Task: estimate the DFT (PBE) result for Mg3SbAs (C2/m) (remark: doubtful: the cell and its end members may not have kept one structure).
Answer: energy relative to the composition-weighted average of Mg₃Sb₂ and Mg₃As₂ in their P3̄m1 forms 19.39 meV/atom